Simulation summary

Q: What does HSE06 give for V_O with added H near the a-Al2O3/a-SiO2 interface (depth in a-Al2O3 = 1.2 Å, relative to interface 2) (remark: one site in one model; a metastable level; the passivant doesn't stay bonded at the defect; includes a wider rearrangement of the stack; this method missed its lab check)?
A: The Fermi level above the amorphous Al2O3 VBM at which charge states +2 and +1 have equal formation energy is 1.55 eV.